Simulation summary

Calculations on lanthanum platinum borocarbide (#139) with DFT-r2SCAN yield a formation enthalpy of -0.72 eV/atom.
Calculations on Mn7SiO12 (I41/acd) with Boltzmann equation in r2SCAN+U yield a wave-like tunneling fraction of the lattice thermal conductivity at 300 K from the Boltzmann transport equation with r2SCAN+U of 32.88 % and an average frequency-normalised phonon broadening at 300 K from r2SCAN+U Boltzmann transport calculations of 2.41 %.
With Boltzmann equation in PET-MAD, on a structure that the potential relaxed and DFT didn't, we obtain for Ca₂ZnSe₃ (#9) (temperature: 300) a relative coherence contribution to the lattice thermal conductivity at 300 K (BTE, machine-learned potential) of 10.28 %, a four-phonon scattering fraction for heat-carrying phonons at 300 K (BTE, MLIP) of 7.6 %, a MFP below which phonons contribute 50% of κ_lat at 300 K (ML potential, BTE) of 28.8 nm, an aa component of the lattice thermal conductivity tensor at 300 K (phonon Boltzmann equation, ML interatomic potential) of 2.45 W/m-K, a lattice contribution to the thermal conductivity along b at 300 K (Boltzmann transport, ML interatomic potential) of 1.78 W/m-K and a lattice thermal conductivity along the c axis at 300 K (BTE, MLIP) of 1.79 W/m-K.
With r2SCAN+rVV10, we obtain for spinel MgSc₂Te₄ a largest principal value of the r2SCAN BTE lattice thermal conductivity tensor at 300 K of 3.84 W/m-K.
With DFT-r2SCAN, we obtain for fcc nickel a net magnetic moment μ of 0.74 Bohr magnetons per atom. When Ni (Fm-3m) is measured, the saturation moment per atom is 0.6 μB (bulk value).
Calculations on the Sc₃CuGa₂ (011̄1) surface (#164) with DFT-r2SCAN yield a surface energy σ of 1.42 J/m².
Calculations on W₄Mo (#87) with DFT-r2SCAN yield a volume per atom of 15.8 Å^3/atom.
With DFT-r2SCAN, we obtain for CePt₂Au₃ (#44) a volume per atom of 19.2 Å^3/atom.
Calculations on CuGaTeS (#9) (temperature: 600, bands: hse06, carriers: electrons, doping: 19) with r2SCAN's bands fitted to HSE06's (with spin-orbit coupling) yield a HSE06+SOC band gap of the bands used of 1.62 eV.
Calculations on FeSi-type RuSi (P213) with DFT-HSE06 yield a highest principal lattice thermal conductivity at 300 K from the Peierls–Boltzmann equation with the HSE06 hybrid functional of 19.63 W/m-K.
Calculations on V₃O₆(AsO₄) (#2) with r2SCAN+U yield a volume per atom of 14.1 Å^3/atom.
With DFT-HSE06, we obtain for Rb₂Tl₁₂Te₇ (#174) a theoretical band-gap energy of 0.97 eV.
With r2SCAN+rVV10, harmonic, we obtain for AgIn3As2Se2 (P-4m2) a softest cell-doubling zone-boundary phonon in r2SCAN (imaginary frequencies given as negative) of 17 1/cm, a highest q = 0 phonon frequency from the analytic part of the r2SCAN dynamical matrix of 228 1/cm, a softest optical mode frequency at the Γ point (r2SCAN, negative for an unstable mode) of 26 1/cm, a mean phonon wavenumber at the r²SCAN level of 134 1/cm, a r2SCAN-calculated energy of zero-point motion of 25.0 meV per atom and an upper-to-lower edge frequency ratio of the lowest phonon band gap from dispersion-corrected r2SCAN (1 if no gap) of 1.
With the bands' velocities (r2SCAN, with PBEsol's spin-orbit correction), we obtain for Y₂Pt₂In (#127) a r2SCAN plasma energy including any spin-orbit correction of 3.78 eV.
With DFT-PBEsol, we obtain for molybdenum(III) sulfide (#11) (wavelength: 555, thickness: 200) a b* of 3, a chroma C* of 4, a solar-weighted absorptance of a planar surface of 54 %, a T_vis (daylight, 200 nm thick film) of 0.00 %, a width of the hyperbolic energy window of 0.21 eV and a ΔR between polarizations at 555 nm of 2 points.
Calculations on niobium triselenide (#11) with r2SCAN+rVV10 yield a ρ of 6.30 g/cm3, an E_compound − E_competing phases of -23 meV per atom, a cohesive energy per atom of 4.52 eV/atom and a density of states at the Fermi level of 0.17 per eV per atom. Experimentally, NbSe3 (monoclinic, Pm) has a density of 6.406 g/cm³.